Calculated properties

Formula & Case & Functional & Remark & High-frequency dielectric constant perpendicular to the c axis & High-frequency dielectric constant parallel to the c axis \\
\hline
wurtzite GaN with 33.3% Zn and 16.7% Nb on the cation sublattice & relaxed lattice parameters and positions (zero stress), one Ga$_{24}$Zn$_{16}$Nb$_{8}$N$_{48}$ SQS, no configurational averaging & HSE06 hybrid DFT & the same calculation in r2SCAN+rVV10 missed its lab check & 5.90 & 6.15 \\